Calculations on Ca3Au4 in R-3 (r2SCAN-optimized geometry) with r²SCAN with spin–orbit coupling + Boltzmann transport with a constant mean free path (remark: not checked against measurements) yield a transverse orbital magnetoresistance Δρ/ρ (averaged over three axes, with field times mean free path at 100 T nm) of 3.5 %, a transverse orbital magnetoresistance Δρ/ρ (averaged over three axes, with field times mean free path at 1000 T nm) of 90 %, a longitudinal orbital magnetoresistance Δρ/ρ (averaged over three axes, with field times mean free path at 100 T nm) of 1.7 % and a longitudinal orbital magnetoresistance Δρ/ρ (averaged over three axes, with field times mean free path at 1000 T nm) of 33 %. With B2GP-PLYP-D3(BJ)//ωB97X-D3(BJ), we obtain for the dissociative attachment process e + RhOCl2 → O + RhCl2⁻ in the gas phase (remark: not checked against measurements) a thermochemical threshold energy at 0 K of 0.58 eV. Calculations on carbon at an interstitial site (C_i) in ordered Hf0.5Zr0.5O2 in P-1 (atomically ordered alloy, growth limit most favourable to defect formation, carbon chemical potential of 0 eV measured from the element) with r²SCAN with HSE06 band edges (remark: a lower state may be missing; not checked against measurements) yield a formation energy with Fermi level at valence band top (charge +3) of -2.59 eV, a formation energy with Fermi level at valence band top (charge +2) of -1.23 eV, a formation energy with Fermi level at valence band top (charge +1) of 2.12 eV, a formation energy with Fermi level at valence band top (charge 0) of 5.59 eV and a formation energy with Fermi level in mid gap of 4.15 eV. Calculations on a Cl atom (bonded to Si of the surface) of adsorbed atomic Cl on bare NiSi(010), in the setting Pnma, whose b is the shortest axis (coverage 0.89 per nm²) with r²SCAN on r²SCAN+rVV10 geometries (remark: the thin slab distorts; the surface is metastable, as it has a lower form) yield a Bader charge of Cl (ground state) of -0.76 e, a Bader charge of Cl (with the core hole, counting its charge) of -0.08 e and an adsorbate's gain of Bader electrons with the core hole (which overstates the charge transfer) of 0.32. Calculations on a Ga atom (with a share of the trapped electrons; neighbours O at 1.86 and 1.90 Å; H at 1.99 Å; nearest metal Ga at 2.48 Å; 1.99 Å from the defect) at an O vacancy holding one H (charge -1; as H on metal; the missing O was bonded to 1 In, 1 Ga and 1 Zn; nearest metals Zn at 1.9 Å, In at 2.2 Å, Ga at 2.4 Å, Ga at 3.0 Å and Ga at 3.4 Å) in amorphous mixed oxide of indium, gallium and zinc in the atomic proportions 2:1:1 with r²SCAN (remark: such values missed their lab check; a learned potential made the glass; metals trap two of the electrons, and in HSE06 such forms are almost never as stable as charge +1; includes a lasting rearrangement of the glass) yield a quadrupole coupling C_Q of ⁷¹Ga of 38.8 MHz and a field-gradient asymmetry η of 0.79. Calculations on an O atom (bonded to 2 In and 1 Ga; to 3 In and 1 Ga without the defect; 2.28 Å from the defect) at interstitial H (charge -1; as a hydroxyl; nearest metals Ga at 2.4 Å, In at 2.4 Å, Zn at 2.5 Å, Zn at 2.7 Å and In at 3.1 Å) in amorphous In-Ga-Zn oxide (In:Ga:Zn = 2:2:1) with LAK on r²SCAN geometries (remark: such values missed their lab check; a learned potential made the glass; metals trap two of the electrons, and in HSE06 such forms are almost never as stable as charge +1; includes a lasting rearrangement of the glass) yield a quadrupole coupling C_Q of ¹⁷O of 3.41 MHz. With B2GP-PLYP-D3(BJ)//ωB97X-D3(BJ), we obtain for the gas-phase EI fragmentation pathway PHCl + e⁻ → PCl + H⁺ + 2e⁻ (remark: not checked against measurements) a thermochemical threshold energy at 0 K of 16.53 eV. Calculations on an unsupported 4-cation-layer (011) slab cleaved from ferroelectric o-ZrO2 (Pca21) (polar c axis, OH⁻ groups added to the positive face and H⁺ ions to the negative face, 1 of each per 38 Å² surface cell) with r²SCAN on r²SCAN+rVV10 geometries (remark: not checked against measurements; rough, as the bare film leaves this phase) yield an energy change from the bare film (per pair of charges put on the faces, taking up H2O, negative if favorable) of -0.726 eV. Calculations on Cd-doped InAs (F-43m, 6.25% of In sites substituted, 1.1×10²¹ cm⁻³) (regular array of uncharged dopant atoms, r2SCAN+rVV10-optimized cell of the undoped host, spin-orbit effects omitted) with TASK on r²SCAN geometries (remark: not checked against measurements) yield a dopant scattering potential for holes (rms matrix element times cell volume, between states 0.73 Å⁻¹ apart and 0.26 eV from the band edge) of 73 eV Å³. With r²SCAN+rVV10, we obtain for the reaction RuCp2 → C10H9Ru* + H* (by C-H scission; RuCp2 = bis(cyclopentadienyl)ruthenium) at a full inhibitor layer of pyridine (bound by pyridine → pyridine*; 2.5 per nm²) on bare ruthenium(0001) (simulation cell cross-section 1.57 nm²) (remark: the inhibitors move aside, over an unknown barrier) a Bader charge of the reacting Ru atom at the transition state of 0.07 e, a Bader charge of the reacting C atom at the transition state of -0.29 e and a Bader charge of the reacting H atom at the transition state of 0.00 e. With HSE, we obtain for Pb on Hf's site in monoclinic HfO2 in P21/c (net spin 1 μB at charge -1 and 0 μB at charge -2) (remark: one charge is never the lowest (negative U); such energies were too low in their lab check) a vertical emission energy if radiative (electron capture at charge -1) of 1.57 eV and a vertical photoionization energy (electron release from charge -2) of 3.65 eV. Calculations on an ordered monolayer of the thiol C18H38S (R-SH → RS* + ½ H2, R = octadecyl) on bare Cu(100) (4.51 molecules per nm², 2 per cell) with rev-vdW-DF2 (remark: not checked against measurements) yield a work function of the uncoated surface of 4.81 eV. Calculations on Sn-doped monoclinic Hf0.5Zr0.5O2 (P21/c) with 12.5% of cation sites substituted (zero external stress, random alloy modelled by one Hf14Zr14Sn4O64 SQS) with r²SCAN+rVV10 (remark: not checked against measurements) yield an energy relative to the polar Pca21 phase of -28.6 meV per formula unit. Calculations on the reactant complex of the gas-phase abstraction Ru(C2H5)Cp(CO)2 + H → Ru(C2H4)Cp(CO)2 + H2 (spin multiplicity 2) with ωB97M-V//ωB97X-D3(BJ) (remark: not checked against measurements) yield an enthalpy at 298 K relative to the separated reactants of 0.6 kJ/mol. With r²SCAN, we obtain for the 11 non-hydroxyl O atoms (those within 4 Å of the defect) at interstitial H (charge +1; as a hydroxyl; nearest metals Zn at 2.4 Å, Zn at 2.6 Å, Zn at 2.6 Å, In at 2.7 Å and Zn at 2.8 Å) in non-crystalline In-Zn oxide of metal composition In:Zn = 1:2 (remark: not checked against measurements; a learned potential made the glass; without the cell's charged background, about 0.2 eV higher per unit of positive charge) a mean initial-state O 1s binding-energy shift (relative to the same atoms without the defect) of 0.12 eV. With DD-PBE0 on HSE06 geometries, we obtain for an iron–zinc defect pair (Fe_i–Zn_Si) in silicon (Si) (charge 0, spin 2, about Cs symmetry, nucleus: Zn with 4 Si at 2.29 to 2.48 Å and 1 Fe at 2.41 Å, part of the defect, 2.41 Å from the atom with the most spin) a quadrupole coupling eQVzz/h of ⁶⁷Zn of -31.9 MHz and a net spin on the atom (in its Voronoi cell) of 0.102 electrons. With r²SCAN+rVV10, we obtain for tetragonal (P42/nmc) ZrO2 with Si on 6.25% of the cation sites (stress-free, one quasi-random Zr30Si2O64 cell) a density of 5.928 g/cm³ and an effective polar phonon frequency of 227 cm-1. Calculations on the gas-phase dissociative ionization e⁻ + SnMe3(NMe2) → SnMe3⁺ + NMe2 + 2 e⁻ with PBE0-D3(BJ)//ωB97X-D3(BJ) (remark: not checked against measurements) yield a thermochemical threshold energy at 0 K of 8.86 eV. Calculations on Si-O bond breaking by H2SO4(aq) in SiO2 modeled as a Si(OH)3-OSi(OH)3 cluster (extra explicit H2O: 3, etchant: 1 mol/L, preassociated, mechanism: associative) with ωB97M-V/SMD//B3LYP-D4 (remark: this method missed its lab check; in ωB97M-V/SMD it lies below a neighboring minimum, so is no barrier from that side) yield a Gibbs energy of the third transition state relative to the separated reactants (Si-O breaks, 25 °C) of 56.2 kJ/mol. Calculations on polar orthorhombic (Pca21) Hf0.5Zr0.5O2 with Ce on 6.25% of the cation sites ((001) film at -1% biaxial strain, one quasi-random Hf15Zr15Ce2O64 cell) with r²SCAN+rVV10 yield a mean Bader charge of Ce of 2.41 e, a mean Bader charge of Hf of 2.73 e, a mean Bader charge of Zr of 2.69 e and a mean Bader charge of O of -1.34 e. Calculations on ScBr → Sc + Br (gas phase) with B2GP-PLYP-D3(BJ)//ωB97X-D3(BJ) (remark: not checked against measurements; includes a large, rough spin-orbit shift; a ground state's spin is unsure) yield a bond dissociation energy at 0 K of 3.82 eV. Calculations on molybdenum-on-aluminum-site plus aluminum monovacancy pair in Al5Mo in R-3c with r²SCAN (remark: not checked against measurements) yield a migration volume (along c) of 0.5 Å³, a Vineyard attempt frequency (along c) of 12 THz and a magnitude of the saddle's imaginary frequency (along c) of 2.1 THz. Calculations on the reaction Ta(NtBu)(NMe2)3 → C10H26N4Ta* + H* (by C-H scission; Ta(NtBu)(NMe2)3 = (tert-butylimido)tris(dimethylamido)tantalum) at a full inhibitor layer of (dimethylamino)trimethylsilane (bound by SiMe3(NMe2) → SiC5H14N* + ½ H2; 2.0 per nm²) on bare tungsten(110) (simulation cell cross-section 1.48 nm²) with optB88-vdW//r²SCAN+rVV10 (remark: not checked against measurements; the inhibitors move aside, over an unknown barrier) yield a transition-state energy (relative to the separated reactants) of 0.65 eV, an activation barrier (from the adsorbed state) of 1.62 eV, a shift of the transition-state energy by the inhibitor (inhibited less uninhibited surface, each at its best site) of 3.91 eV and a reaction energy (from the separated reactants to the adsorbed products) of -0.47 eV. Calculations on the aqueous [BOF2(OH)]²⁻ ion (singlet with a tetrahedral ligand arrangement) with ωB97M-V/SMD//B3LYP-D4 with no outer waters yield an intrinsic atomic orbital charge on B of 0.90 e, a mean intrinsic atomic orbital charge per F ligand of -0.61 e, an intrinsic atomic orbital charge on the hydroxide ligand of -0.51 e, an intrinsic atomic orbital charge on the oxo ligand of -1.18 e and an intrinsic atomic orbital charge on the most positive H of 0.376 e.